| formula | symmetry | system | experimental value | method | remark | result |
|---|---|---|---|---|---|---|
| Cd2Zn2S3Se | P3m1 | +3.6% uniaxial strain along [1-100] | - | HSE06@PBE | - | computed direct gap Eg,dir 1.551 eV |
| ScIn2GaO6 | P-6m2 | - | - | rVV10 | - | average volume per atom 12.8 Å^3/atom |
| trigonal CrTaNbC3 | P3m1 | - | - | MACE-MPA-0 (machine-learned potential) | - | Hill shear modulus 166.7 GPa; Hill Young's modulus EH 423.7 GPa; single-crystal elastic constant C11 523.3 GPa; single-crystal elastic constant C12 192.4 GPa; single-crystal elastic constant C13 211.0 GPa; single-crystal elastic constant C33 497.5 GPa |
| hexagonal AgMgN | P63/mmc | - | - | PBE | - | computed E_gap 0.00 eV |
| monoclinic TiSi2O6 | C2 | - | - | PBEsol | - | average volume per atom 14.7 Å^3/atom |
| MnP-type chromium monophosphide | Pnma | biaxial ε∥ = +0.75%, (001) plane | - | r2SCAN | - | electronic density of states near the Fermi level (within about 0.2 eV) 0.735 states/eV per atom; strain energy 1.542 meV per atom; ⟨σ∥⟩ (tension positive) 2.813 GPa |
| WVS2Se2 | P3m1 | -2% biaxial strain in the (0001) plane | - | PBE+rVV10L | - | net magnetization 0.13 μB per atom |
| B2NP | Cm | +2.4% uniaxial strain along [001], other dimensions held | - | GFN1-xTB (tight binding) | - | strain energy 9.205 meV per atom; σ_uniaxial (tensile > 0) 12.20 GPa |
| LiMg6CrO8 | P4/mmm | - | - | PBE+U | - | lattice parameter along the a axis 4.193 Å; unit cell dimension c 8.541 Å |
| hexagonal BaGaBO3Cl2 | P63/m | - | - | HSE06@PBE | - | computed E_gap 5.87 eV |
| K2TaNbO6 | Fm-3m | - | - | SevenNet-0 (machine-learned potential) | - | ΘD (elastic) 608.0 K |
| rhombohedral SnZnTiTe4 | R3m | - | - | vdW-DF-C09 | doubtful: it includes the strain energy of another functional's geometry | heat of formation -0.33 eV per atom |
| tetragonal Zn2SSe | P-4m2 | - | - | GW (G0W0@PBE) | - | computed E_gap 2.79 eV |
| orthorhombic Na3VAs2Cl2 | Fmm2 | external pressure of 0.5 GPa | - | AM05 | - | average volume per atom 24.0 Å^3/atom |
| tetragonal Pt4CuAl10 | I4/mmm | uniaxially strained by -1.2% along [110] | - | SevenNet-l3i5 (machine-learned potential) | - | strain energy 0.252 meV per atom; σ_uniaxial (tensile > 0) -0.393 GPa |
| hexagonal close-packed titanium | - | - | shear modulus = 43.8 GPa (293 K, isotropic aggregate), Young's modulus = 110 GPa (approximate), C11 = 162.4 GPa (α, hexagonal close-packed, single crystal, 298 K, adiabatic), C12 = 90 GPa (α (hcp), single crystal, 298 K) | PBE | - | electronic density of states near the Fermi level (within about 0.2 eV) 1.093 states/eV per atom; Fermi-surface average of vF 2.707 10⁵ m/s; Hill shear modulus 45.61 GPa; Hill Young's modulus EH 120.5 GPa; single-crystal elastic constant C11 172.3 GPa; single-crystal elastic constant C12 85.40 GPa |